First-principles data

monoclinic Ti2NiGe2 (#6) | DFT-r2SCAN (remark: the magnetic order is undecided) | largest local moment: 0.30 Bohr magnetons | saturation magnetic polarisation J_s: 0.01 T | unsigned degree of spin polarisation at E_F: 4 % | energy advantage of parallel spin alignment over the best alternative arrangement: 0.0 meV per magnetic atom
orthorhombic LiMnP (#62) | DFT-r2SCAN | largest local moment: 3.92 Bohr magnetons | saturation magnetic polarisation J_s: 0.00 T | energy advantage of parallel spin alignment over the best alternative arrangement: -364 meV per magnetic atom